* C6Te2F12 (P21/c, no. 14): r²SCAN ion-clamped dielectric constant (r²SCAN) 2.55
* HoGeSi (Cmcm), (151) surface: DFT-LDA WF 3.75 eV